First-principles data

Mn<sub>4</sub>HgS<sub>4</sub>Te (#8) by r2SCAN -> ⟨d⟩ from the Mn site to its 4 NNs 2.490 Å